Simulation summary

Calculations on monoclinic HfTaSe4 (P2/m) (element: Se) with r2SCAN yield a mean screening shift of the Se 3d5/2 core level of 0.32 eV.